First-principles data

According to r2SCAN+rVV10, TiN(001) deposited on SrO(001) (rock salt type) has a separation between the metal and substrate slabs of 2.45 Å. At the r2SCAN+rVV10 level, V2AlC(0001) (P6_3/mmc) on GeO2(10-11) (P3_121) (remark: this method failed a lab check: work of separation) shows a work of interfacial separation of 3.05 J m-2.